Q: What does ωB97M-V//PBE0-D3(BJ) give for the gas-phase reaction GaMe2(NMe2) → GaMe2 + NMe2 (remark: not checked against measurements)?
A: The bond dissociation energy at 298 K (as an enthalpy) is 333.3 kJ mol⁻¹, the Gibbs free energy of reaction at 298 K and 1 bar is 276 kJ mol⁻¹, the Gibbs free energy of reaction at 500 K and 1 bar is 238 kJ mol⁻¹ and the Gibbs free energy of reaction at 700 K and 1 bar is 200 kJ mol⁻¹.

Task: estimate the ωB97M-V//PBE0-D3(BJ) result for the gas-phase reaction BCl2(NHMe) → BCl2 + NHMe (remark: not checked against measurements).
Answer: bond dissociation energy at 298 K (as an enthalpy) 553.1 kJ mol⁻¹, Gibbs free energy of reaction at 298 K and 1 bar 499 kJ mol⁻¹, Gibbs free energy of reaction at 500 K and 1 bar 462 kJ mol⁻¹ and Gibbs free energy of reaction at 700 K and 1 bar 426 kJ mol⁻¹

Q: What does r2SCAN-D4//PBE0-D3(BJ) give for the gas-phase reaction TaCl3(NMe2)2 → TaCl3(NMe2) + NMe2 (remark: not checked against measurements)?
A: The bond dissociation energy at 298 K (as an enthalpy) is 284.2 kJ mol⁻¹.

Q: What does PBE0-D3(BJ) give for the gas-phase reaction PdCl2(tmeda) → PdCl2 + tmeda (tmeda: tetramethylethylenediamine) (remark: not checked against measurements; spin-orbit coupling is treated only roughly)?
A: The bond dissociation energy at 298 K (as an enthalpy) is 302.4 kJ mol⁻¹ and the molar reaction entropy Δ_rS_m at 298 K and 1 bar is 204 J/(mol K).

Task: estimate the PBE0-D3(BJ) result for the gas-phase reaction AlMe2(GeH3) → AlMe2 + GeH3 (remark: not checked against measurements).
Answer: bond dissociation energy at 298 K (as an enthalpy) 281.4 kJ mol⁻¹ and molar reaction entropy Δ_rS_m at 298 K and 1 bar 130 J/(mol K)

Task: estimate the CCSD(T)//PBE0-D3(BJ) result for the gas-phase reaction B(allyl)Me2 → BMe2 + allyl (remark: not checked against measurements; the program warned about an electronic state).
Answer: bond dissociation energy at 298 K (as an enthalpy) 366.1 kJ mol⁻¹

Task: estimate the ωB97M-V//PBE0-D3(BJ) result for the gas-phase reaction BMe2(NEt2) → BMe2 + NEt2 (remark: not checked against measurements).
Answer: bond dissociation energy at 298 K (as an enthalpy) 517.3 kJ mol⁻¹, Gibbs free energy of reaction at 298 K and 1 bar 457 kJ mol⁻¹, Gibbs free energy of reaction at 500 K and 1 bar 416 kJ mol⁻¹ and Gibbs free energy of reaction at 700 K and 1 bar 374 kJ mol⁻¹

Task: estimate the ωB97M-V//PBE0-D3(BJ) result for the gas-phase reaction AgCl(NH3) → AgCl + NH3 (remark: not checked against measurements).
Answer: bond dissociation energy at 298 K (as an enthalpy) 117.6 kJ mol⁻¹, Gibbs free energy of reaction at 298 K and 1 bar 77 kJ mol⁻¹, Gibbs free energy of reaction at 500 K and 1 bar 49 kJ mol⁻¹ and Gibbs free energy of reaction at 700 K and 1 bar 21 kJ mol⁻¹

Task: estimate the PBE0-D3(BJ) result for the gas-phase reaction MoCl5(NiPr2) → MoCl5 + NiPr2 (remark: not checked against measurements).
Answer: bond dissociation energy at 298 K (as an enthalpy) 100.9 kJ mol⁻¹ and molar reaction entropy Δ_rS_m at 298 K and 1 bar 208 J/(mol K)

Q: What does ωB97M-V//PBE0-D3(BJ) give for the gas-phase reaction Ti(CH2tBu)Cl3 → TiCl3 + CH2tBu (remark: unsure, as CCSD(T) disagrees)?
A: The bond dissociation energy at 298 K (as an enthalpy) is 197.0 kJ mol⁻¹, the Gibbs free energy of reaction at 298 K and 1 bar is 141 kJ mol⁻¹, the Gibbs free energy of reaction at 500 K and 1 bar is 101 kJ mol⁻¹ and the Gibbs free energy of reaction at 700 K and 1 bar is 62 kJ mol⁻¹.

Q: What does ωB97M-V//PBE0-D3(BJ) give for the gas-phase reaction P(NMe2)3 → P(NMe2)2 + NMe2 (remark: not checked against measurements)?
A: The bond dissociation energy at 298 K (as an enthalpy) is 292.7 kJ mol⁻¹, the Gibbs free energy of reaction at 298 K and 1 bar is 229 kJ mol⁻¹, the Gibbs free energy of reaction at 500 K and 1 bar is 186 kJ mol⁻¹ and the Gibbs free energy of reaction at 700 K and 1 bar is 144 kJ mol⁻¹.

Task: estimate the r2SCAN-D4//PBE0-D3(BJ) result for the gas-phase reaction Zn(tfac)2 → Zn(tfac) + tfac (tfac: trifluoroacetylacetonato) (remark: not checked against measurements).
Answer: bond dissociation energy at 298 K (as an enthalpy) 416.3 kJ mol⁻¹

Task: estimate the ωB97M(2)//PBE0-D3(BJ) result for the gas-phase reaction CF3I → CF2I + F.
Answer: bond dissociation energy at 298 K (as an enthalpy) 498.7 kJ mol⁻¹

Task: estimate the ωB97M(2)//PBE0-D3(BJ) result for the gas-phase reaction AlMe2(NEt2) → AlMe(NEt2) + Me (remark: not checked against measurements).
Answer: bond dissociation energy at 298 K (as an enthalpy) 354.9 kJ mol⁻¹

Q: What does PBE0-D3(BJ) give for the gas-phase reaction Cu(hfac)(NMe3) → Cu(hfac) + NMe3 (hfac: hexafluoroacetylacetonato) (remark: this method missed its lab check)?
A: The bond dissociation energy at 298 K (as an enthalpy) is 142.3 kJ mol⁻¹ and the molar reaction entropy Δ_rS_m at 298 K and 1 bar is 161 J/(mol K).

Q: What does CCSD(T)//PBE0-D3(BJ) give for the gas-phase reaction Li(Me-amd) → Li + Me-amd (Me-amd: N,N'-dimethylacetamidinato) (remark: not checked against measurements; the program warned about an electronic state)?
A: The bond dissociation energy at 298 K (as an enthalpy) is 389.6 kJ mol⁻¹.

Task: estimate the ωB97M-V//PBE0-D3(BJ) result for the gas-phase reaction SiMe2(OH)2 → SiMe(OH)2 + Me.
Answer: bond dissociation energy at 298 K (as an enthalpy) 405.9 kJ mol⁻¹, Gibbs free energy of reaction at 298 K and 1 bar 355 kJ mol⁻¹, Gibbs free energy of reaction at 500 K and 1 bar 319 kJ mol⁻¹ and Gibbs free energy of reaction at 700 K and 1 bar 285 kJ mol⁻¹

Q: What does ωB97M(2)//PBE0-D3(BJ) give for the gas-phase reaction InMe2(NEt2) → InMe(NEt2) + Me (remark: not checked against measurements)?
A: The bond dissociation energy at 298 K (as an enthalpy) is 270.5 kJ mol⁻¹.

Q: What does ωB97M(2)//PBE0-D3(BJ) give for the gas-phase reaction TiCl(OMe)3 → Ti(OMe)3 + Cl?
A: The bond dissociation energy at 298 K (as an enthalpy) is 421.1 kJ mol⁻¹.

Task: estimate the CCSD(T)//PBE0-D3(BJ) result for the gas-phase reaction PH2Me → PH2 + Me.
Answer: bond dissociation energy at 298 K (as an enthalpy) 294.0 kJ mol⁻¹

Task: estimate the ωB97M(2)//PBE0-D3(BJ) result for the gas-phase reaction Te(NiPr2)2 → Te(NiPr2) + NiPr2 (remark: not checked against measurements).
Answer: bond dissociation energy at 298 K (as an enthalpy) 169.0 kJ mol⁻¹

Task: estimate the ωB97M(2)//PBE0-D3(BJ) result for the gas-phase reaction InCl2(iPr-amd) → InCl2 + iPr-amd (iPr-amd: N,N'-diisopropylacetamidinato) (remark: not checked against measurements).
Answer: bond dissociation energy at 298 K (as an enthalpy) 367.6 kJ mol⁻¹

Task: estimate the r2SCAN-D4//PBE0-D3(BJ) result for the gas-phase reaction Fe(CO)4(NH3) → Fe(CO)4 + NH3 (remark: this method missed its lab check; a ground state's spin is unsure).
Answer: bond dissociation energy at 298 K (as an enthalpy) 111.1 kJ mol⁻¹

Task: estimate the r2SCAN-D4//PBE0-D3(BJ) result for the gas-phase reaction Mo(vtms)(CO)5 → Mo(CO)5 + SiMe3(vinyl) (vtms: vinyltrimethylsilane) (remark: this method missed its lab check).
Answer: bond dissociation energy at 298 K (as an enthalpy) 120.9 kJ mol⁻¹

Task: estimate the PBE0-D3(BJ) result for the gas-phase reaction ScCp2(SiMe3) → ScCp2 + SiMe3 (remark: not checked against measurements).
Answer: bond dissociation energy at 298 K (as an enthalpy) 211.1 kJ mol⁻¹ and molar reaction entropy Δ_rS_m at 298 K and 1 bar 190 J/(mol K)

Q: What does ωB97M-V//PBE0-D3(BJ) give for the gas-phase reaction SnMe3(SiMe3) → SnMe3 + SiMe3?
A: The bond dissociation energy at 298 K (as an enthalpy) is 287.0 kJ mol⁻¹, the Gibbs free energy of reaction at 298 K and 1 bar is 236 kJ mol⁻¹, the Gibbs free energy of reaction at 500 K and 1 bar is 200 kJ mol⁻¹ and the Gibbs free energy of reaction at 700 K and 1 bar is 164 kJ mol⁻¹.

Task: estimate the r2SCAN-D4//PBE0-D3(BJ) result for the gas-phase reaction SiMe3(iBu) → SiMe3 + iBu.
Answer: bond dissociation energy at 298 K (as an enthalpy) 335.8 kJ mol⁻¹

Q: What does PBE0-D3(BJ) give for the gas-phase reaction WCl(OH)5 → W(OH)5 + Cl?
A: The bond dissociation energy at 298 K (as an enthalpy) is 280.6 kJ mol⁻¹ and the molar reaction entropy Δ_rS_m at 298 K and 1 bar is 138 J/(mol K).

Q: What does ωB97M(2)//PBE0-D3(BJ) give for the gas-phase reaction SnMe3(O2CH) → SnMe3 + O2CH (remark: not checked against measurements)?
A: The bond dissociation energy at 298 K (as an enthalpy) is 419.6 kJ mol⁻¹.

Task: estimate the CCSD(T)//PBE0-D3(BJ) result for the gas-phase reaction BPh3 → BPh2 + Ph (remark: not checked against measurements).
Answer: bond dissociation energy at 298 K (as an enthalpy) 490.4 kJ mol⁻¹

Q: What does PBE0-D3(BJ) give for the gas-phase reaction AsMe2(vinyl) → AsMe2 + vinyl (remark: not checked against measurements)?
A: The bond dissociation energy at 298 K (as an enthalpy) is 300.5 kJ mol⁻¹ and the molar reaction entropy Δ_rS_m at 298 K and 1 bar is 178 J/(mol K).

Q: What does CCSD(T)//PBE0-D3(BJ) give for the gas-phase reaction GaMe2(CH2SiMe3) → GaMe2 + CH2SiMe3 (remark: not checked against measurements)?
A: The bond dissociation energy at 298 K (as an enthalpy) is 327.9 kJ mol⁻¹.